Computed values

Task: estimate the EAM (force field) result for tetragonal MoCo₂NiAl₂ (I4mm, No. 107).
Answer: bulk modulus 107 GPa

Task: estimate the PBEsol result for Ni5PdSn2 (I4/mmm).
Answer: bulk modulus 189 GPa

Q: What does PBEsol give for cubic Ir₂CuSn (Fm3̄m, No. 225)?
A: The bulk modulus is 237 GPa.

Q: What does PET-MAD-S 1.6 (machine-learned potential) give for rhombohedral CaMgSe₂ (R3m, No. 160)?
A: The bulk modulus is 54 GPa.

Task: estimate the PBEsol result for orthorhombic MoSbAs (Cmc2₁, No. 36).
Answer: bulk modulus 134 GPa

Task: estimate the MACE-MPA-0 (machine-learned potential) result for orthorhombic Cs₄KClI₄ (Immm, No. 71).
Answer: bulk modulus 9 GPa

Task: estimate the HISS result for cubic MgAg₅ (F4̄3m, No. 216).
Answer: bulk modulus 72 GPa

Q: What does PET-OMat-S (machine-learned potential) give for orthorhombic Hf₂P₂TeSe (Imm2, No. 44)?
A: The bulk modulus is 89 GPa.

Q: What does PET-OMAD-S (machine-learned potential) give for orthorhombic Ga₅N₃PAs (Imm2, No. 44)?
A: The bulk modulus is 123 GPa.

Task: estimate the PBEsol result for trigonal Ge₆SSe₄Te (P3m1, No. 156).
Answer: bulk modulus 48 GPa

Task: estimate the PET-OMAD-S (machine-learned potential) result for tetragonal InAlGe₂ (P4/mmm, No. 123) (remark: doubtful: it relaxed to a cell whose proportions differ from the given one's by over 8%).
Answer: bulk modulus 62 GPa

Task: estimate the MACE-MPA-0 (machine-learned potential) result for HfSi2GeO8 (Cmm2).
Answer: bulk modulus 241 GPa

Task: estimate the PBEsol result for orthorhombic VNiSi (Imma, No. 74).
Answer: bulk modulus 228 GPa

Task: estimate the PBEsol result for tetragonal LaCuAgGe₂ (I4̄m2, No. 119).
Answer: bulk modulus 100 GPa

Q: What does PBEsol give for Na3ReO4 (I-42m)?
A: The bulk modulus is 45 GPa.

Task: estimate the PET-OMAD-S (machine-learned potential) result for LaRu (Pm-3m).
Answer: bulk modulus 100 GPa